r²SCAN gives YNiCuZn (space group R3m) (-2% axial strain in the [112̄0] direction) a density of states within about 0.2 eV of the Fermi energy of 0.542 states/eV per atom, a Fermi velocity averaged over the Fermi surface of 5.435 10⁵ m/s, a strain energy Es of 2.567 meV atom⁻¹ and a uniaxial tensile stress (negative in compression) of -2.528 GPa.
r²SCAN gives Co₅PdNi₂ (space group R3m) (at a pressure of 5 GPa) a density of states within about 0.2 eV of the Fermi energy of 0.883 states/eV per atom, a spin polarization ratio near the Fermi energy of -68.64 % and a maximum local spin moment of 1.982 μB.